Crystal & System & Functional & Remark & Solute segregation energy, referenced to a substitutional site in bulk Si (negative values favour segregation) [eV] \\
\hline
Cu substituting for Si at the Σ5 (210)[001] symmetric tilt grain boundary in diamond-cubic Si & substituting for Si 1.9 Å from the boundary plane, charge 0, one solute atom per 0.99 nm² & r²SCAN & not checked against measurements & -0.07 \\